Computed values

Task: estimate the r2SCAN+rVV10 result for Cs3PaNp2Se6 (space group C2/m, No. 12).
Answer: theoretical energy gap 0.00 eV